Simulation summary

Calculations on Hg$_{3}$CdS$_{2}$Te$_{2}$ in Amm2 with PET-OMAD-S (machine-learned potential) (remark: without LO-TO splitting) yield a highest optical phonon frequency at Γ of 243 cm-1.
Calculations on ScSb$_{3}$Se$_{4}$Te$_{2}$ in Cm with rVV10 (remark: without LO-TO splitting) yield a highest optical phonon frequency at Γ of 223 cm-1.